With DFT (r2SCAN), we obtain for Ru segregated at the Σ9 (114)[1-10] symmetric tilt grain boundary in bcc W (substituting for W 1.4 Å from the boundary plane, one solute atom per 0.85 nm²) (remark: this method missed its lab check) a dopant or impurity segregation energy, bulk W substitutional site as zero (negative if trapped) of -1.05 eV.